formula, symmetry, case, theory, remark, defect formation energy [eV]
La3PdGe3, Imm2, "neutral Pd vacancy, 35-atom cell, from the pure elements", DFT-HSE06, doubtful: it includes the strain energy of another functional's geometry, 2.05
Zr2TiAl3, P6_3/mmc, "neutral Zr_{Al} defect, 36-atom supercell, referenced to the pure elements", r2SCAN+SOC, doubtful: it includes the strain energy of another functional's geometry, 1.48
AgAl6, R-3m, "neutral v_{Al} defect (site 3 of 3), supercell size: 28 atoms, chemical potential limit: Ag-rich", r2SCAN+D3(BJ), doubtful, 1.05
BaRhIrSn2, P4/nmm, "neutral Sn_{Rh} defect, 30-atom supercell, referenced to the pure elements", DFT-r2SCAN, -, 1.12
SnGe2STe2, P3m1, "neutral v_{Sn} defect, 24-atom supercell, referenced to the pure elements", DFT (LDA), doubtful: it includes the strain energy of another functional's geometry, 1.45
ordered Ta0.2Nb0.8W, P4/mmm, "neutral Nb_{W} defect (site 2 of 3), 40-atom supercell, referenced to the pure elements", r2SCAN+rVV10, -, 0.18
Sb6S4Te5, -, "neutral Te_{S} defect (site 1 of 4) in a sheet, 30-atom supercell, referenced to the pure elements", DFT-PBEsol, -, 0.21
HfZrTiPd2Ni2As4, Pm, "neutral v_{Hf} defect, 44-atom supercell, referenced to the pure elements", DFT-HSE06, doubtful: it includes the strain energy of another functional's geometry, 3.87
Hg2Zn4SeTe5, P3m1, "neutral v_{Te} defect (site 1 of 5), 36-atom supercell, referenced to the pure elements", DFT-HSE06, doubtful: it includes the strain energy of another functional's geometry, 3.19
Ga4Al3P2As5, Cm, "neutral v_{As} defect (site 5 of 5), 42-atom supercell, referenced to the pure elements", DFT-HSE06, -, 4.39
Sr2Zn4GaSn3, P-4m2, "neutral B_{i} defect, 30-atom supercell, referenced to the pure elements", DFT-r2SCAN, doubtful: it includes the strain energy of another functional's geometry, 2.74
ordered In0.625Ga0.375Te0.125Se0.875, Pm, "neutral Ga_{Se} defect (site 4 of 7), 32-atom supercell, referenced to the pure elements", vdW-DF2, doubtful: it includes the strain energy of another functional's geometry, 1.81
Ca2Pt3AuGe4, P-4m2, "neutral v_{Ge} defect (site 2 of 3), 30-atom supercell, referenced to the pure elements", PET-OMAD-S (machine-learned potential), -, 1.44
Sc2Ga2Al, P4/mbm, "neutral v_{Ga} defect, 30-atom supercell, referenced to the pure elements", DFT-PBEsol, -, 1.79
EuGe2-type barium disilicide, -, "neutral Au_{i} defect, supercell size: 27 atoms, chemical potential limit: Ba-rich", DFT-HSE06, doubtful: it includes the strain energy of another functional's geometry, 1.45
Zr3Co2In3, P31m, "neutral Zr_{Co} defect, 24-atom supercell, referenced to the pure elements", GAM, doubtful: it includes the strain energy of another functional's geometry, 2.60
Ta3Pd, Pm-3n, "neutral C_{i} defect, supercell size: 32 atoms, chemical potential limit: Pd-rich", MACE-MPA-0 (machine-learned potential), -, 0.93
Y3Sc4N7, Immm, "neutral v_{Y} defect (site 2 of 2), 28-atom supercell, referenced to the pure elements", PET-OMat-S (machine-learned potential), -, 8.66
Ca2LaCu4Si4, Immm, "neutral Cu vacancy (4-fold site), 33-atom cell, from the pure elements", DFT-PBEsol, -, 1.27
MgRh4Zn2In, P4/mmm, "neutral v_{Mg} defect, 32-atom supercell, referenced to the pure elements", DFT-r2SCAN, -, 3.34
strontium monofluorophosphate, P2_1/c, "neutral O_{i} defect, 24-atom supercell, referenced to the pure elements", DFT-PBEsol, -, 2.10
Ti2InS, R3m, "neutral v_{In} defect, 28-atom supercell, referenced to the pure elements", DFT-r2SCAN, -, 2.38
Ca4Pt3, R-3m, "neutral v_{Pt} defect (site 2 of 2), supercell size: 28 atoms, chemical potential limit: Pt-rich", DFT-PBEsol, -, 1.87
K2ScRuO6, Fm-3m, "neutral Sc-on-Ru antisite, 40-atom cell, from the pure elements", mBEEF, doubtful: it includes the strain energy of another functional's geometry, -0.77
Ga2B3P5, Imm2, "neutral v_{B} defect (site 2 of 2), 30-atom supercell, referenced to the pure elements", DFT (LDA), doubtful: it includes the strain energy of another functional's geometry, 2.83
RuPt4NiGe4, Amm2, "neutral Pt vacancy (site 2 of 2), 30-atom cell, from the pure elements", DFT-PBEsol, -, 1.21
ordered Hf2.5Ti2.5Ge3, Amm2, "neutral v_{Hf} defect (next to 5 Ge, 5 Hf and 5 Ti), 32-atom supercell, referenced to the pure elements", r2SCAN+SOC, doubtful: it includes the strain energy of another functional's geometry, 3.21
LiH2AsOF6, Imma, "neutral v_{F} defect (site 1 of 2), 44-atom supercell, referenced to the pure elements", DFT-PBEsol, -, 3.88
Pb4S2SeTe, C2, "neutral Pb interstitial, 32-atom cell, from the pure elements", DFT-HSE06, doubtful: it includes the strain energy of another functional's geometry, 1.96
Mg3Ga2SnO8, Cm, "neutral v_{O} defect (site 2 of 8), 28-atom supercell, referenced to the pure elements", DFT-r2SCAN, -, 5.04
Y2Pt6P, C2/m, "neutral P_{i} defect, 36-atom supercell, referenced to the pure elements", DFT-PBEsol, -, 1.12
ordered BeZn2S0.5Se2.5, P3m1, "neutral Se_{S} defect, 48-atom supercell, referenced to the pure elements", AM05, doubtful: it includes the strain energy of another functional's geometry, 0.24